Simulation summary

Calculations on Ag3Pt [Pm-3m] with PBE yield a density of states N(E) averaged over approximately E_F ± 0.4 eV of 0.296 states/eV per atom and a mixing enthalpy (reference states: Ag and Pt, both in space group Fm-3m) of 9.973 meV per atom.

With PBEsol, we obtain for a neutral Se vacancy (site 4 of 4) in a sheet of Mo3Se8Ta (36 atoms per supercell) a density of states N(E) averaged over approximately E_F ± 0.4 eV of 0.423 states/eV per atom.